Task: estimate the DFT-PBEsol result for lithium aluminum gallium oxide (Li4Al3GaO8) [P1].
Answer: formation energy from the elements -2.62 eV atom⁻¹